First-principles data

an extra Li atom in amorphous TaB2, relaxed from the largest voids, mean over sites / r2SCAN meta-GGA (remark: a learned potential made the glass) / Bader charge of Li at the transition state of the easiest hop: 0.81 e / volume of the Bader basin of Li at the easiest hop's saddle: 2.5 Å³ / m_Li at the transition state (TS) of the lowest-barrier hop: 0 μ_B / shortest interatomic distance to Li at the saddle point of the minimum-barrier jump: 2.00 Å
an extra Li atom in amorphous NbN, relaxed from the largest voids, mean over sites / r2SCAN meta-GGA (remark: a learned potential made the glass) / Bader charge of Li at the transition state of the easiest hop: 0.84 e / volume of the Bader basin of Li at the easiest hop's saddle: 2.7 Å³ / m_Li at the transition state (TS) of the lowest-barrier hop: 0 μ_B / shortest interatomic distance to Li at the saddle point of the minimum-barrier jump: 1.83 Å
Ta5N6 [P63/mcm], Li atom occupying a Ta lattice site (Li_Ta), most favorable crystallographically distinct site / r2SCAN meta-GGA / net Bader charge of lithium: 0.89 e / Li magnetic moment: 0 μ_B / relaxation volume ΔV_rel: -2.9 Å³ / d_min(Li-N): 2.15 Å